{"formula": "ordered CdS0.75Se0.25", "sg": "P-43m", "case": "+1% uniaxial strain parallel to [110]", "xc": "Stillinger-Weber (force field)", "ΔE vs. the undeformed cell [meV/atom]": 0.768, "uniaxial tensile stress (negative in compression) [GPa]": 0.962}
{"formula": "Sn2HfPb3O9", "sg": "P4/mmm", "xc": "DFT-PBE", "hole eff. mass (directional harmonic avg.) [m_0]": 1.721}
{"formula": "ZrNiSi2", "sg": "Pmn21", "case": "+1.5% biaxial strain in the (100) plane", "xc": "SevenNet-0 (machine-learned potential)", "V/N [A^3/atom]": 14.6}
{"formula": "VHfN2", "sg": "P-6m2", "xc": "PW91+SOC", "density of electronic states g(E) within roughly 0.2 eV on either side of the Fermi level [states/eV per atom]": 0.440, "⟨vF⟩ [10⁵ m/s]": 3.262}
{"formula": "tetragonal Ta5Si3", "case": "starting from orthorhombic Fmmm", "xc": "DFT-PBEsol", "density of electronic states g(E) within roughly 0.4 eV on either side of the Fermi level [states/eV per atom]": 0.353}
{"formula": "ZrSiC2", "sg": "P3m1", "xc": "DFT-PBEsol", "formation enthalpy [eV per atom]": -0.03}
{"formula": "orthorhombic TiBaO3", "case": "-1% (001) biaxial strain", "expt.": "unstrained TiBaO3 (tetragonal, P4mm): smallest direct gap = 3.13 eV (single crystal, 298 K, from k^2 extrapolation, optical absorption edge)", "xc": "GW (G0W0@PBE)", "calculated Eg^dir [eV]": 4.374}
{"formula": "Cu2InGaO4", "sg": "P-3m1", "case": "+1.2% biaxial strain in the (0001) plane", "xc": "MACE-MPA-0 (machine-learned potential)", "ΔE vs. the undeformed cell [meV/atom]": 2.483, "average in-plane stress (σxx + σyy)/2 (tensile > 0) [GPa]": 2.524}